Computed values

O interstitial at the asymmetric Σ27 (1 $\bar{4}$ 1)/($\bar{1}$1 $\bar{4}$ 5) grain boundary in fcc Cu (35.4° misorientation), MLIP stability rank 30/91 (rank 1 most stable), solute coverage 1.23 atoms/nm² by LAK + Landauer transport (remark: the same calculation in r2SCAN missed its lab check on pure metals' clean boundaries) -> additional specific resistance due to the solute 0.154 fΩ m², AR 0.326 fΩ m², average electron reflection coefficient 26.9 %, Landauer conductance per unit area 0.8253 ×10¹⁵ S/m²
zinc-blende SiGe, technetium replacing silicon (TcSi), ordered-alloy cell, N↑ − N↓ equivalent to 1 μB with defect charge 0 and 0 μB with defect charge -1 by r²SCAN -> mass-weighted lattice relaxation ΔQ between the 0 and -1 charge states 0.80 amu^½ Å, max. atomic displacement, 0/-1 0.04 angstrom
alpha-quartz silicon(IV) oxide, niobium replacing silicon (NbSi), M$_{tot}$ = 1 μ_B at q = 0, M$_{tot}$ = 2 μ_B at q = -1 by HISS + one-dimensional multiphonon theory with HSE06 coupling (remark: other routes probably dominate; such values missed their lab check badly, and real capture can be far faster) -> direct multiphonon-emission cross section for conduction-band electron capture at room temperature, q = 0 5e-19 cm²
HCl on F-capped TiN(111), one full F layer on the next layer's N sites, adsorbed without dissociation, 1.08/nm² by r²SCAN+rVV10 (remark: an idealized termination) -> sum of the net atomic Bader charges over the adsorbate 0.00 e, work function change upon adsorption 0.36 eV
gaseous Re(O)Me⁺, quartet, cation of: methyloxorhenium by r²SCAN-D4//ωB97X-D3(BJ) (remark: the doublet is spin-contaminated, so the true gap may differ much; a ground state's spin is unsure) -> ΔE$_{el}$(quartet → doublet) 0.25 eV
C$_2$H$_2$ on Si-terminated TaSi$_2$(10$\bar{1}$2) by detailed balance with unit sticking on rev-vdW-DF2 (remark: this method missed its lab check on binding energies) -> log10 k$_{des}$(200 °C) in s⁻¹ -10.1, log10 k$_{des}$(300 °C) in s⁻¹ -5.3, log10 k$_{des}$(400 °C) in s⁻¹ -2.0
fifth transition state in the aqueous cleavage of the Si-N bond of Si(NH2)3-N(SiH3)2 (a cluster model of silicon nitride) by water (helped by HF), 3 further explicit waters, etchant at 1 mol/L, associative path; at this point: 2 H transfers by ωB97M-V/SMD//B3LYP-D4 -> Wiberg bond order (WBO) of the silicon–nitrogen bond to the leaving group 0.61, partial charge on the central Si from IAO population analysis 1.71 e, IAO-derived partial atomic charge on the N being displaced -1.32 e
Y substituting for Ta in amorphous TaN, avg. over sites by r²SCAN (remark: not checked against measurements; a learned potential made the glass; some hops don't start from their lowest state; sites were chosen for an easy hop of the host's atom) -> E$_{bind}$ to an adjacent Ta vacancy (> 0 for attraction) 0.89 eV